{"compound": "ordered GaTe0.5Se0.5", "system": "neutral tellurium monovacancy in a sheet, 32-atom supercell", "method": "LDA", "electron affinity [eV]": 4.51}
{"compound": "TiNb2Mo3", "space_group": "Cmm2", "system": "(010) surface, 4.5 Å film", "method": "PBEsol", "work function [eV]": 4.55}
{"compound": "tetragonal ordered In0.5Ga0.5As", "space_group": "P-4m2, tetragonal", "system": "(100) slab, t_film = 14.5 Å", "method": "HSE06", "mean distance to the nearest neighbour [Å]": 2.520, "distance between the film's outermost nuclei [Å]": 13.10, "shortest distance between two atoms [Å]": 2.439}
{"compound": "monoclinic Ti2TaW2Mo4", "space_group": "C2/m, monoclinic", "system": "(100) slab, t_film = 12.7 Å", "method": "r²SCAN+rVV10+SOC", "remark": "doubtful: it includes the strain energy of another functional's geometry", "surface energy [J/m²]": 3.53}
{"compound": "monoclinic ordered ZnS0.4Se0.2Te0.4", "space_group": "Cm, monoclinic", "system": "(010) slab, t_film = 8.1 Å", "method": "GAM", "ionization potential [eV]": 5.60}
{"compound": "monoclinic RhPt8Pd2", "space_group": "C2/m, monoclinic", "system": "(100) slab, t_film = 13.6 Å", "method": "HSE06", "work function [eV]": 5.05}
{"compound": "zircon-type ZrSiO4", "system": "germanium substitutional on silicon, on 1 of 6 sublattice sites", "method": "SG4", "substitution energy [eV]": 3.67}
{"compound": "tetragonal Rb2CrCl4", "space_group": "I4/mmm, tetragonal", "system": "(100) slab, t_film = 7.4 Å", "method": "PBEsol", "calculated band gap [eV]": 0.00}
{"compound": "tetragonal In2PbF4", "space_group": "I4/mmm, tetragonal", "system": "two-dimensional crystal, number of layers: 4", "method": "rev-vdW-DF2", "electron affinity [eV]": 3.63}
{"compound": "orthorhombic ordered Cd0.2Hg0.8S0.2Te0.8", "space_group": "Imm2, orthorhombic", "system": "(100) slab, t_film = 9.0 Å", "method": "TASK", "electron affinity [eV]": 3.86}
{"compound": "orthorhombic Ta2NbW2Mo2", "space_group": "Amm2, orthorhombic", "method": "PBEsol", "volume [Å³ per atom]": 16.3}
{"compound": "triclinic ordered GaTe0.125Se0.625S0.25", "space_group": "P1, triclinic", "method": "LDA", "calculated widest gap near the Fermi level [eV]": 0.757, "calculated gap between filled and empty levels [eV]": 0.757}